Computed values

[PBE0-D3(BJ)] gas-phase reaction InH2Ph → InH + C6H6: magnitude of the transition state's imaginary frequency = 1230 cm-1, In-H distance in the transition state (breaking bond) = 1.704 Å, In-C distance in the transition state (breaking bond) = 2.416 Å, C-H distance in the transition state (forming bond) = 1.773 Å
[PBE0-D3(BJ)] gas-phase reaction Zn(OMe)2 + NH3 → Zn(NH2)(OMe) + MeOH: magnitude of the transition state's imaginary frequency = 1086 cm-1, N-H distance in the transition state (breaking bond) = 1.301 Å, Zn-O distance in the transition state (breaking bond) = 2.029 Å, O-H distance in the transition state (forming bond) = 1.207 Å, Zn-N distance in the transition state (forming bond) = 1.945 Å
[PBE0-D3(BJ)] gas-phase reaction GaH2(OEt) → GaH3 + MeCHO: magnitude of the transition state's imaginary frequency = 461 cm-1, C-H distance in the transition state (breaking bond) = 1.840 Å, Ga-O distance in the transition state (breaking bond) = 2.065 Å, Ga-H distance in the transition state (forming bond) = 1.646 Å
[PBE0-D3(BJ)] gas-phase reaction SiH2Cl2 → SiHCl + HCl: magnitude of the transition state's imaginary frequency = 673 cm-1, Si-Cl distance in the transition state (breaking bond) = 2.565 Å, Si-H distance in the transition state (breaking bond) = 1.716 Å, Cl-H distance in the transition state (forming bond) = 1.491 Å
[PBE0-D3(BJ)] gas-phase reaction Hf(vinyl)(NMe2)3 → HfH(NMe2)3 + C2H2: magnitude of the transition state's imaginary frequency = 358 cm-1, C-H distance in the transition state (breaking bond) = 1.883 Å, Hf-C distance in the transition state (breaking bond) = 2.500 Å, Hf-H distance in the transition state (forming bond) = 1.882 Å
[PBE0-D3(BJ)] gas-phase reaction Ti(NiPr2)(OMe)3 → TiH(OMe)3 + iPrN=CMe2: magnitude of the transition state's imaginary frequency = 166 cm-1, C-H distance in the transition state (breaking bond) = 1.955 Å, Ti-N distance in the transition state (breaking bond) = 2.325 Å, Ti-H distance in the transition state (forming bond) = 1.747 Å
[PBE0-D3(BJ)] gas-phase reaction PH2(OiPr) → PH2(OH) + propene: magnitude of the transition state's imaginary frequency = 1444 cm-1, C-H distance in the transition state (breaking bond) = 1.285 Å, O-C distance in the transition state (breaking bond) = 2.137 Å, O-H distance in the transition state (forming bond) = 1.367 Å
[PBE0-D3(BJ)] gas-phase reaction Cu(OiPr) → CuH + Me2CO: magnitude of the transition state's imaginary frequency = 814 cm-1, C-H distance in the transition state (breaking bond) = 1.519 Å, Cu-O distance in the transition state (breaking bond) = 1.945 Å, Cu-H distance in the transition state (forming bond) = 1.600 Å
[PBE0-D3(BJ)] the gas-phase reaction SiFI3 → SiFI + I2: magnitude of the transition state's imaginary frequency = 138 cm-1, shortest Si-I distance in the transition state (breaking bond) = 2.593 Å, longest Si-I distance in the transition state (breaking bond) = 3.121 Å, I-I distance in the transition state (forming bond) = 3.194 Å
[PBE0-D3(BJ)] the gas-phase reaction Si(NMe2)3(NEtMe) → Si(NHMe)(NMe2)3 + C2H4: magnitude of the transition state's imaginary frequency = 790 cm-1, C-H distance in the transition state (breaking bond) = 1.764 Å, N-C distance in the transition state (breaking bond) = 1.562 Å, N-H distance in the transition state (forming bond) = 1.125 Å
[PBE0-D3(BJ)] gas-phase reaction SiH3I → SiHI + H2: magnitude of the transition state's imaginary frequency = 1206 cm-1, shortest Si-H distance in the transition state (breaking bond) = 1.516 Å, longest Si-H distance in the transition state (breaking bond) = 1.646 Å, H-H distance in the transition state (forming bond) = 1.205 Å
[PBE0-D3(BJ)] gas-phase reaction SnH3Cl → SnH2 + HCl: magnitude of the transition state's imaginary frequency = 979 cm-1, Sn-H distance in the transition state (breaking bond) = 1.821 Å, Sn-Cl distance in the transition state (breaking bond) = 2.668 Å, Cl-H distance in the transition state (forming bond) = 1.654 Å
[PBE0-D3(BJ)] gas-phase reaction RuBr3 + SiH4 → RuHBr2 + SiH3Br: magnitude of the transition state's imaginary frequency = 485 cm-1, Si-H distance in the transition state (breaking bond) = 2.207 Å, Ru-Br distance in the transition state (breaking bond) = 2.498 Å, Ru-H distance in the transition state (forming bond) = 1.608 Å, Br-Si distance in the transition state (forming bond) = 2.537 Å
[PBE0-D3(BJ)] the gas-phase reaction LaMe3 + NH3 → LaMe2(NH2) + CH4: magnitude of the transition state's imaginary frequency = 1294 cm-1, N-H distance in the transition state (breaking bond) = 1.302 Å, La-C distance in the transition state (breaking bond) = 2.657 Å, C-H distance in the transition state (forming bond) = 1.481 Å, La-N distance in the transition state (forming bond) = 2.441 Å
[PBE0-D3(BJ)] gas-phase reaction BiEt3 → BiHEt2 + C2H4: magnitude of the transition state's imaginary frequency = 725 cm-1, C-H distance in the transition state (breaking bond) = 1.349 Å, Bi-C distance in the transition state (breaking bond) = 3.030 Å, Bi-H distance in the transition state (forming bond) = 2.031 Å
[PBE0-D3(BJ)] gas-phase reaction SiH2Br2 + HF → SiH2FBr + HBr: magnitude of the transition state's imaginary frequency = 215 cm-1, F-H distance in the transition state (breaking bond) = 1.015 Å, Si-Br distance in the transition state (breaking bond) = 2.523 Å, Br-H distance in the transition state (forming bond) = 1.883 Å, Si-F distance in the transition state (forming bond) = 1.944 Å
[PBE0-D3(BJ)] the gas-phase reaction VI4 + H2O → VI3(OH) + HI: magnitude of the transition state's imaginary frequency = 870 cm-1, O-H distance in the transition state (breaking bond) = 1.268 Å, V-I distance in the transition state (breaking bond) = 3.491 Å, I-H distance in the transition state (forming bond) = 1.827 Å, V-O distance in the transition state (forming bond) = 1.840 Å
[PBE0-D3(BJ)] gas-phase reaction GeBr4 + NH3 → GeBr3(NH2) + HBr: magnitude of the transition state's imaginary frequency = 90 cm-1, N-H distance in the transition state (breaking bond) = 1.106 Å, Ge-Br distance in the transition state (breaking bond) = 3.271 Å, Br-H distance in the transition state (forming bond) = 1.922 Å, Ge-N distance in the transition state (forming bond) = 1.934 Å
[PBE0-D3(BJ)] gas-phase reaction GaH2(NEtMe) → GaH3 + MeN=CHMe: magnitude of the transition state's imaginary frequency = 682 cm-1, C-H distance in the transition state (breaking bond) = 1.690 Å, Ga-N distance in the transition state (breaking bond) = 2.055 Å, Ga-H distance in the transition state (forming bond) = 1.694 Å
[PBE0-D3(BJ)] gas-phase reaction HfCl3(NHMe) → HfHCl3 + HN=CH2: magnitude of the transition state's imaginary frequency = 194 cm-1, C-H distance in the transition state (breaking bond) = 2.098 Å, Hf-N distance in the transition state (breaking bond) = 2.311 Å, Hf-H distance in the transition state (forming bond) = 1.863 Å
[PBE0-D3(BJ)] gas-phase reaction AsCl3 + HF → AsFCl2 + HCl: magnitude of the transition state's imaginary frequency = 149 cm-1, F-H distance in the transition state (breaking bond) = 0.987 Å, As-Cl distance in the transition state (breaking bond) = 2.519 Å, Cl-H distance in the transition state (forming bond) = 1.816 Å, As-F distance in the transition state (forming bond) = 2.218 Å
[PBE0-D3(BJ)] gas-phase reaction GeH4 + HF → GeH3F + H2 (remark: a structure keeps a stray imaginary mode): magnitude of the transition state's imaginary frequency = 1165 cm-1, F-H distance in the transition state (breaking bond) = 1.268 Å, Ge-H distance in the transition state (breaking bond) = 1.858 Å, H-H distance in the transition state (forming bond) = 0.924 Å, Ge-F distance in the transition state (forming bond) = 2.057 Å
[PBE0-D3(BJ)] gas-phase reaction Sb(OMe)3 + NH3 → Sb(NH2)(OMe)2 + MeOH: magnitude of the transition state's imaginary frequency = 909 cm-1, N-H distance in the transition state (breaking bond) = 1.207 Å, Sb-O distance in the transition state (breaking bond) = 2.287 Å, O-H distance in the transition state (forming bond) = 1.279 Å, Sb-N distance in the transition state (forming bond) = 2.165 Å
[PBE0-D3(BJ)] gas-phase reaction PH2(OiPr) → PH + iPrOH: magnitude of the transition state's imaginary frequency = 1459 cm-1, P-H distance in the transition state (breaking bond) = 1.622 Å, P-O distance in the transition state (breaking bond) = 1.888 Å, O-H distance in the transition state (forming bond) = 1.179 Å